DFT results

A surface Mo atom (bonded to O and 10 Mo, and to O of the adsorbate; 1.1 Å below the adsorbate-free surface's top heavy atom) beside intact adsorbed acetone on Mo(110)-(2×1) with 0.5 ML of O in threefold hollow sites (coverage = 0.89/nm2) was studied in RPBE ΔSCF on r2SCAN+rVV10 geometries, where its core-level Mo 3d5/2 binding energy (from the Fermi level, calibrated to one measured line) equals 228.17 eV and its core-level Mo 3d5/2 binding-energy shift (relative to the substrate's own line) equals 0.28 eV.